DFT results

With PET-MAD-S 1.6 (machine-learned potential), we obtain for triclinic selenium monosulfide [P1, no. 1] (P1 chemical order, 67% hetero-pairs) (remark: doubtful: it includes the strain energy of another functional's geometry) an energy relative to the C2 order with 100% unlike pairs of -9.384 meV/atom.
Calculations on rhombohedral InScCdO<sub>4</sub> [R3m, no. 160] with SevenNet-0 (machine-learned potential) yield a volume of 14.2 Å³ per atom.